Formula & Symmetry & Method & Remark & Energy relative to the composition-weighted average of NaInO$_{2}$ and LiInO$_{2}$ in their I-42d forms [meV/atom] \\
\hline
NaLiIn2O4 & I-4 & MACE-MPA-0 (machine-learned potential) & doubtful: the cell and its end members may not have kept one structure & 15.18 \\